Computed values

At the DLPNO-CCSD(T)/CBS//B3LYP-D4 plus ωB97M-V/SMD solvation level, the reaction of the HF2⁻ ion with GeH(SiH3)(OH)-H (a cluster model of SiGe) in water that breaks the Ge-H bond (3 extra explicit H2O, [etchant] = 1 M, associative pathway) (remark: this method missed its lab check) shows a Gibbs free energy of the reactant complex relative to the separated reactants at 25 °C of 22.5 kJ/mol, a Gibbs activation energy ΔG‡ of TS1 measured from the separate reactants (2 H transfers with formation of the Ge-F bond, 25 °C) of 57.3 kJ/mol, a ΔG of the adduct intermediate with respect to the separate reactants at 25 °C of 42.7 kJ/mol, a free energy of the Ge–H cleavage/H-transfer transition state TS2 at 25 °C relative to the reactants at infinite separation of 132.9 kJ/mol and a Gibbs energy ΔG of the post-reactive complex relative to the reactants at infinite separation (25 °C) of 2.4 kJ/mol.
According to RPBE, Ta_6 cluster adsorbed on Ir(111) (unreacted with the surface) (remark: the same calculation in r2SCAN+rVV10 missed its lab check; a larger cell may hold a lower, longer shape) has an energy of the heaped or upright form less the flat-lying form of 0.66 eV.
At the r2SCAN+rVV10 level, H2O on am-Ta2O5 with a surface OH concentration of 4.7×10¹⁴ cm⁻² (molecular adsorption, coverage 0.79 nm⁻²) (remark: not checked against measurements; one small patch, and a learned potential made the glass; the surface is metastable, as it has a lower form) shows an energy of adsorption, negative when adsorption is favorable of -0.82 eV.
At the rev-vdW-DF2 level, Rh_4 on single-layer MoTe2 (lowest-energy geometry found, no chemical reaction with the support) (remark: the same calculation in r2SCAN+rVV10 missed its lab check; rests on an intact structure that is metastable against reacting with the surface; the flat form isn't level) shows a detachment energy of one atom to an isolated adatom of 1.41 eV.
According to harmonic transition-state theory on rev-vdW-DF2, the reaction Ta(NH2)Cl4* → Ta(HCl)(NH)Cl3* on N-terminated ε-TaN(10-11) (remark: this method missed its lab check on barriers; the barrier may be far too high, as the path may not begin at the reactant's lowest pose) has a log10 kr (s⁻¹) for the reverse reaction at 300 °C of 9.4.
At the rev-vdW-DF2//r2SCAN+rVV10 level, AlMe2Cl adsorbed on amorphous HfO2 with 6.7 F per nm² (coverage 0.84 per nm², intact) (remark: not checked against measurements; one small patch, and a learned potential made the glass; the surface is metastable, as it has a lower form) shows an adsorption energy relative to ½ [AlMe2Cl]2 of -1.04 eV.
According to r²SCAN, an In atom (bonded to 6 O; to 5 O without the defect; 2.73 Å from the defect) at interstitial H (charge -1; as a hydroxyl; nearest metals In at 2.7 Å, In at 2.8 Å, Ga at 3.2 Å, In at 3.5 Å and Zn at 3.5 Å) in InGaZnO4 (amorphous, quench rate = 270 K/ps) (remark: such values missed their lab check, which had only other elements; a learned potential made the glass; it may ionize in a larger cell; metals trap two of the electrons, and in HSE06 such forms are almost never as stable as charge +1) has an indium-115 quadrupolar coupling C_Q of 228 MHz and a ηQ of 0.80.
At the ωB97M-V/SMD//B3LYP-D4 level, the first intermediate in the aqueous cleavage of the Si-O bond of SiF3-OH by H3PO4 (3 further explicit waters, etchant at 1 mol/L, associative path; at this point: adduct) shows a Wiberg bond order between the central Si and the leaving O of 0.68, an IAO partial charge of the central Si of 2.03 e and an IAO partial charge of the leaving oxygen atom of -0.86 e.
According to transition-state theory with Eckart tunneling on r2SCAN-D4//ωB97X-D3(BJ) (ωB97X-V for some structures), the gas-phase conversion of MoCl5 to Mo(SiH3)Cl4 via silylation by SiH4 with release of HCl (remark: not checked against measurements) has a log10 k at 100 °C (high-pressure limit, k in cm³ molecule⁻¹ s⁻¹) of -24.5, a log10 k at 200 °C (high-pressure limit, k in cm³ molecule⁻¹ s⁻¹) of -22.1, a log10 k at 300 °C (high-pressure limit, k in cm³ molecule⁻¹ s⁻¹) of -20.5 and a log10 k at 400 °C (high-pressure limit, k in cm³ molecule⁻¹ s⁻¹) of -19.3.
According to PBEsol on rescaled r2SCAN geometries, N trapped at a vacancy of Al in Al3Sc in Pm-3m (remark: not checked against measurements) has a log₁₀ cv for 50% N trapping at 100 °C (cv in vacancies per host atom) of -8.9, a log₁₀ cv for 50% N trapping at 400 °C (cv in vacancies per host atom) of -5.2 and a log₁₀ cv for 50% N trapping at 800 °C (cv in vacancies per host atom) of -3.5.
At the RPBE//rev-vdW-DF2 level, F adatom layer on RhAl(110) terminated by both Al and Rh atoms (1.01 nm² surface supercell) (remark: not checked against measurements; the surface itself rearranges; at best metastable in rev-vdW-DF2; may be far too high, as forms that rebuild the surface were set aside) shows an adlayer formation energy per adsorbate at 13.8/nm², with gas-phase F2 as the reference state of -3.17 eV and an adlayer formation energy per adsorbate at 15.8/nm², with gas-phase F2 as the reference state of -3.07 eV.
At the r2SCAN ΔSCF level, B on Mg's site in MgO in Fm-3m (charge -1, atom: O with 1 B at 1.36 Å and 5 Mg at 2.20 to 2.23 Å, 1.4 Å from the defect) (remark: such values missed their lab check) shows an O 1s core-level binding energy shift from the defect-free crystal of 1.82 eV, an initial-state contribution to the O 1s core-level shift relative to the perfect crystal of 1.89 eV and a ΔEB(O 1s) due to final-state effects (vs. the pristine host) of -0.07 eV.